First-principles data

Calculations on Be on Al's site next to C on N's site in wurtzite AlN (P63mc) (charge +1, spin 1/2, about Cs symmetry, nucleus: Al with 3 N at 1.86 to 1.88 Å and 1 C at 1.94 Å, 1.94 Å from the atom with the most spin) with DD-PBE0 on HSE06 geometries (remark: this charge is never the stable one) yield a ²⁷Al CQ of 3.88 MHz and a Voronoi spin population of the atom of 0.009 electrons.
With DD-r²SCAN, we obtain for the complex formed by substitutional Sn on the Hf site and interstitial H (Sn_{Hf}–H_{i}) in monoclinic HfO2 (P2_1/c) (net magnetization 0 μB (q = +1), 1 μB (q = 0)) (remark: one charge is never the lowest (negative U); from an extrapolated curve; such barriers missed their lab check, and real ones can be far lower) a classical electron trapping barrier from configuration-coordinate potential energy curves, defect charge +1 before capture of 0.05 eV.
Calculations on Mo substituting for Al at the Σ5 (310)[001] symmetric tilt grain boundary in L12 Al3Sc (substituting for Al 0.9 Å from the boundary plane, one solute atom per 1.06 nm²) with DFT-r2SCAN (remark: not checked against measurements) yield a solute binding energy relative to a substitutional site in bulk Al3Sc, negative if bound of -1.57 eV.
Calculations on zinc-blende-type BeO alloyed with Zn at a cation fraction of 16.7% (stress-free, Be40Zn8O48 SQS supercell, one configuration) with HSE06 on r²SCAN+rVV10 geometries (remark: not checked against measurements) yield an energy referenced to the wurtzite polymorph of 11.3 meV per formula unit.
With r²SCAN with semicore states, we obtain for an In atom (bonded to 6 O at 2.17 to 2.30 Å) in amorphous indium zinc oxide with an atomic In:Zn ratio of 5:1 (undefected host, quenched structure no. 6) (remark: such values missed their lab check, which had only other elements; a learned potential made the glass) an indium-115 quadrupolar coupling C_Q of 176 MHz.
Calculations on Fe on Ga's site next to interstitial N in wurtzite GaN (P63mc) (net spin 4 μB at charge 0 and 3 μB at charge -1) with DFT-HSE06 (remark: such energies were too low in their lab check) yield a vertical emission energy for radiative electron capture at charge state 0 of 0.14 eV, a vertical optical transition energy for electron ionization at q = -1 of 1.10 eV, a classical (Franck-Condon) emission energy for radiative hole capture at charge -1 of 2.11 eV and a vertical hole photoionization energy of the defect in charge state 0 of 3.08 eV.
With HSE06 on r²SCAN geometries, we obtain for an H atom (neighbours Zn at 1.73 Å (which has 3 O), In at 1.94 Å (5 O); nearest O at 2.70 and 2.75 Å) at an O vacancy holding one H (charge 0; as H on metal; the missing O was bonded to 1 In and 2 Zn; nearest metals Zn at 1.6 Å, In at 2.1 Å, In at 2.5 Å, Ga at 3.0 Å and Zn at 3.0 Å) in a-InGaZnO (In:Ga:Zn = 1:1:4) (remark: not checked against measurements; a learned potential made the glass; this form is never the stable one in HSE06) an isotropic hyperfine constant A_iso of ¹H of 104 MHz, a ¹H hyperfine coupling tensor principal component (smallest in magnitude) of 101 MHz, an intermediate-magnitude principal value of the ¹H hyperfine tensor of 102 MHz and a principal value of A(¹H) with the largest magnitude of 110 MHz.
With r²SCAN on HSE06 geometries, we obtain for the complex formed by substitutional Ca on the Al site and substitutional Cl on the O site (Ca_{Al}–Cl_{O}) in α-Al2O3 (R-3c) (charge +2, spin 1, about C1 symmetry, nucleus: O with 3 Al at 1.88 to 1.95 Å, 1 O at 2.13 Å and 1 Ca at 2.18 Å, 5.85 Å from the atom with the most spin) (remark: in a test radical the isotropic part was over 25% off the all-electron value) an a_iso(¹⁷O) of -41.4 MHz and an anisotropic ¹⁷O hyperfine coupling constant b (A∥ = a + 2b) of -34.7 MHz.
Calculations on the aqueous cleavage of the Si-O bond of Si(OSi(OH)3)2F-OSi(OH)3 (a cluster model of SiO2) by water (helped by H3PO4) (3 further explicit waters, etchant at 1 mol/L, associative path) with PBE0-D3(BJ)/SMD//B3LYP-D4 (remark: this method missed its lab check) yield a ΔGPC relative to isolated reactants (T = 25 °C) of 30.2 kJ mol⁻¹.
With DFT-HSE06, we obtain for an O vacancy near the interface of HfO2 on Si(001) (6.5 Å into the amorphous HfO2 from interface 1, the upper (001) face of Si against HfO2, total charge 0, reaction: the O vacancy + H2 → 2 H on its cations) (remark: one path at one site in one model; the start was held apart, and is no minimum; the H2 is bound to the site; not checked against measurements) an energy of reaction (final minus initial state) of -2.01 eV.
Calculations on CH3C(O)O* + O* -> CH2C(O)O* + OH* on Pt (111) with optB88-vdW//rev-vdW-DF2 (remark: not checked against measurements) yield a reaction energy with each species adsorbed separately of 0.68 eV.
With rev-vdW-DF2//r²SCAN+rVV10, we obtain for initially bare Ir(100), after adsorbing 20.4 F per nm² (1.18 nm² cell) (remark: a rebuilt layer, which a real surface needn't reach; r2SCAN+rVV10 missed its lab check on level shifts) a Φ of 7.89 eV and a ΔΦ relative to the unmodified surface of 2.09 eV.
Calculations on an In atom (bonded to 6 O; 3.80 Å from the defect) at interstitial H (charge +1; as a hydroxyl; nearest metals Zn at 2.3 Å, Ga at 2.4 Å, In at 2.6 Å, Ga at 3.0 Å and In at 3.0 Å) in a-InGaZnO (In:Ga:Zn = 3:2:1) with DFT-r2SCAN (remark: such values missed their lab check, which had only other elements; a learned potential made the glass) yield an indium-115 quadrupolar coupling C_Q of 358 MHz and a quadrupolar asymmetry parameter ηQ of 0.73.
With DFT-r2SCAN, we obtain for a Zn atom (neighbours O at 1.94, 2.02 and 2.04 Å; nearest metal Zn at 2.61 Å; 2.03 Å from the defect) with the most spin in its sphere at an O vacancy holding one H (charge 0; as H on metal; the missing O was bonded to 1 Ga and 3 Zn; nearest metals Ga at 2.0 Å, Zn at 2.0 Å, Zn at 2.3 Å, Zn at 2.4 Å and Ga at 3.6 Å) in amorphous Ga-Zn oxide (Ga:Zn = 1:2) (remark: a learned potential made the glass; this form is never the stable one in HSE06) a spin-up minus spin-down s-electron count in the atomic PAW sphere of 0.084 electrons, a p-projected spin density integrated over the atomic PAW sphere of 0.073 electrons and a d spin density integrated over the atom's PAW sphere of 0.001 electrons.
With DFT-HSE06, we obtain for the complex formed by substitutional La on the Zr site and substitutional Sr on the Hf site (La_{Zr}–Sr_{Hf}) in ordered Hf0.5Zr0.5O2 (Pc) (polar orthorhombic phase, Hf and Zr in alternate (001) planes, charge 0, spin 1/2, about C1 symmetry, nucleus: Zr with 7 O at 2.11 to 2.19 Å, 2.14 Å from the atom with the most spin) (remark: the defect's images may have set the spin's place; the isotropic part lacks core polarization) an anisotropic component (A∥ − A_iso)/2 of the ⁹¹Zr hyperfine tensor of 0.31 MHz.
Calculations on the F-43m InSb host with sulfur incorporated at 3.12% of the antimony lattice positions (4.5×10²⁰ cm⁻³) (ordered neutral dopants, r2SCAN+rVV10 lattice parameters of the pristine host, spin-orbit coupling neglected) with HSE06 on r²SCAN geometries (remark: not checked against measurements; the Fermi level is uncertain; the sampled k-points may miss some valleys) yield a Fermi level relative to the conduction band minimum of 1.115 eV.